DFT results

With PBEsol, we obtain for gamma′-trinickel aluminide (under biaxial strain of -0.8% in the (001) plane) a calculated band-gap energy of 0.00 eV. When unstrained Ni3Al (Cu3Au type, Pm-3m) is measured, the band gap is 0 eV (a metal, no gap). With HSE06, we obtain for tetragonal MgAl$_{2}$Se$_{4}$ [I-42m] (under biaxial strain of -1.5% in the (001) plane) a calculated band-gap energy of 3.10 eV. With GW (G₀W₀@r2SCAN), we obtain for orthorhombic silicon carbide (SiC) [Imm2] (under biaxial strain of -1.6% in the (100) plane) a calculated band-gap energy of 1.39 eV. When unstrained SiC (6H, P63mc) is measured, the band gap is 3.0 eV (300 K). With sX-LDA, we obtain for rhombohedral LiAgBiAsO$_{6}$ [R3] a calculated band-gap energy of 2.03 eV. Calculations on hexagonal VFeSb [P6$_{3}$/mmc] (-1.5% axial strain in the [1-100] direction) with HSE06 yield a calculated band-gap energy of 0.00 eV. With optB86b-vdW, we obtain for rhombohedral ordered GaAs$_{0.8}$Sb$_{0.2}$ [R3m] (fixed In$_{5}$As$_{4}$Sb cell) a calculated band-gap energy of 0.00 eV. With LC-ωPBE, we obtain for monoclinic ordered Sn$_{0.25}$Ge$_{0.75}$Se$_{0.75}$Te$_{0.25}$ [Pm] (under biaxial strain of -1.6% in the (001) plane) a calculated band-gap energy of 4.14 eV. With HSE06, we obtain for tetragonal BaPb$_{3}$O$_{4}$ [I4mm] a calculated band-gap energy of 2.77 eV. With r2SCAN+D4, we obtain for rhombohedral InGaNAs [R3m] a calculated band-gap energy of 0.00 eV. With HSE06, we obtain for BeCu2SiS4 [I-42m] a calculated band-gap energy of 2.73 eV. Calculations on rhombohedral ordered Sr$_{0.5}$Ca$_{0.5}$Br [R-3m] (-1.5% axial strain in the [1-100] direction) with HSE06 yield a calculated band-gap energy of 0.00 eV. With LDA, we obtain for monoclinic Zn$_{2}$As$_{3}$Br [C2/c] a calculated band-gap energy of 1.32 eV. With PBEsol+U, we obtain for rhombohedral Sc$_{2}$ZnSnO$_{6}$ [R3] (+1% axial strain in the [0001] direction) a calculated band-gap energy of 3.31 eV. Calculations on trigonal ordered Ga$_{0.875}$Al$_{0.125}$S [P3m1] (+1% axial strain in the [11-20] direction) with DD-RSH-CAM yield a calculated band-gap energy of 2.45 eV. With HSE06, we obtain for rhombohedral Ge$_{2}$C$_{3}$ [R3m] a calculated band-gap energy of 0.62 eV. With DD-r2SCANH, we obtain for rhombohedral RbMgAs$_{3}$O$_{6}$ [R3] a calculated band-gap energy of 6.66 eV.